cell of 16 ZnO formula units in the NaCl structure with 4 Be substituting for Zn, one quasi-random cell, stress-free, space group P1 by r²SCAN+rVV10 (remark: not checked against measurements; the rock-salt cell is probably only metastable; the rock-salt cell is far from its ideal form; functionals give different forms of the rock-salt cell) => effective coordination number of Zn 4.9, largest displacement of Zn from its ideal site 0.45 Å, largest displacement of O from its ideal site 0.88 Å